DFT results

| Formula | System | Method | Remark | Result |
|---|---|---|---|---|
| a Si dangling bond (backed by two Si and one O) with added S near the interface of HfO2/SiO2 on Si(001) | 0.5 Å into the Si from interface 4, the lower (001) face of Si against SiO2 | HISS | one site in one model; the site was built around H, so may be tight; a lower structure may be missing; its depth differs with its charge; not checked against measurements | binding energy (positive if bound) relative to a free S atom (charge -1 before and after) 4.73 eV; binding energy (positive if bound) relative to a free S atom (Fermi level at mid-gap of Si) 3.98 eV; binding energy (positive if bound) relative to a free S atom (Fermi level at the CBM of Si) 4.68 eV |
| Si dangling bond with C, C, N back bonds plus an extra S, near the interface of nitrided SiO<sub>2</sub> and 4H-SiC(11-20) | 0.7 Å into the 4H-SiC from interface 2 | hybrid DFT (HSE06) | one site in one model; the site was built around H, so may be tight; a lower structure may be missing; not checked against measurements | binding energy (positive if bound) relative to a free S atom (charge +1 before and after) 1.16 eV; binding energy (positive if bound) relative to a free S atom (charge 0 before and after) 2.81 eV; binding energy (positive if bound) relative to a free S atom (charge -1 before and after) 4.12 eV; binding energy (positive if bound) relative to a free S atom (Fermi level at the VBM of 4H-SiC) 1.41 eV; binding energy (positive if bound) relative to a free S atom (Fermi level at mid-gap of 4H-SiC) 2.92 eV; binding energy (positive if bound) relative to a free S atom (Fermi level at the CBM of 4H-SiC) 4.12 eV |
| oxygen-vacancy–sulfur complex near the interface of an amorphous La<sub>2</sub>O<sub>3</sub> film on amorphous SiO<sub>2</sub> | 0.5 Å into the amorphous La2O3 from interface 1 | HISS | one site in one model; includes a wider rearrangement of the stack; its depth differs with its charge; not checked against measurements | binding energy (positive if bound) relative to a free S atom (Fermi level at the CBM of amorphous La2O3) 6.55 eV |
| oxygen-vacancy–sulfur complex near the interface of an amorphous SiO<sub>2</sub> film on amorphous InGaZnO<sub>4</sub> | 6.4 Å into the amorphous InGaZnO4 from interface 1 | hybrid DFT (HSE06) | one site in one model; a nearby site is lower; a lower state of another sort isn't counted; a lower structure may be missing; not checked against measurements | binding energy (positive if bound) relative to a free S atom (Fermi level at the CBM of amorphous InGaZnO4) 4.33 eV |
| S at a regular As–As bond near the interface of Al<sub>2</sub>O<sub>3</sub> on In<sub>0.5</sub>Ga<sub>0.5</sub>As(001) with an As-terminated surface | 1.2 Å into the In0.5Ga0.5As from interface 1, the upper As-terminated (001) face of In0.5Ga0.5As against Al2O3 | DFT (r2SCAN) | one site in one model; the passivant doesn't stay bonded at the defect; includes a wider rearrangement of the stack; not checked against measurements | binding energy (positive if bound) relative to a free S atom (charge +1 before and after) 3.97 eV; binding energy (positive if bound) relative to a free S atom (charge 0 before and after) 3.63 eV; binding energy (positive if bound) relative to a free S atom (Fermi level at the VBM of In0.5Ga0.5As) 3.64 eV; binding energy (positive if bound) relative to a free S atom (Fermi level at mid-gap of In0.5Ga0.5As) 3.63 eV; binding energy (positive if bound) relative to a free S atom (Fermi level at the CBM of In0.5Ga0.5As) 3.63 eV |